DFT results

With LAK, we obtain for Pb₂ZrO₄ (I4/mmm, tetragonal) an electron effective mass of 0.43 m0.
Calculations on chalcopyrite CuAlTe₂ (+3% biaxial strain parallel to (001), zero out-of-plane strain) with HSE06 yield a mean nearest-neighbour distance of 2.672 Å, a shortest Al–neighbor distance in the first coordination shell of 2.673 Å and a maximum first-shell Al–neighbour separation r_max of 2.673 Å.
With LDA, we obtain for Ba2GdSbO6 (Fm-3m) a largest atomic spin magnetic moment of 6.862 μB.
With PET-MAD-S 1.6 (machine-learned potential), we obtain for Zr₄Nb₅ (P3̄m1, trigonal) (remark: doubtful: it relaxed to a cell whose proportions differ from the given one's by over 8%; without LO-TO splitting) a top zone-centre optical mode of 166 1/cm.